Computed values

| Crystal | System | Theory | Remark | Bader charge of the reacting Hf atom at the transition state [e] | Bader charge of the reacting Cl atom at the transition state [e] | Bader charge of the reacting H atom at the transition state [e] |
|---|---|---|---|---|---|---|
| Cl-terminated (-111) surface of monoclinic HfO2 with 9.2 Cl atoms per nm² | ligand transfer Cl* + Hhfac → hfac* + HCl, which hands hfac to a top Hf atom (originally bonded to 4 O and 3 Cl), periodic surface cell, 1.31 nm² in area | r2SCAN+rVV10 | includes the strain of a crowded layer; the saddle may be that of another motion | 2.69 | -0.43 | 0.40 |